DFT results

Compound, System, Method, Remark, "Site-averaged O 1s CLS (7 sites, site BE minus mean O BE in the defect-free film) [eV]", O 1s BE shift vs. the defect-free film's O mean (lowest of 7 sites) [eV], "O 1s binding energy minus its mean over O atoms in the defect-free film, highest of 7 sites [eV]"
amorphous Ga-Zn oxide (Ga:Zn = 5:1), O atom (of those within 4 Å) whose 1s level changes most at an O vacancy (charge +2), r²SCAN ΔSCF, "not checked against measurements; a learned potential made the glass; without the cell's charged background, about 0.2 eV higher per unit of positive charge; some sites include a lasting rearrangement of the glass", 0.65, -0.23, 1.64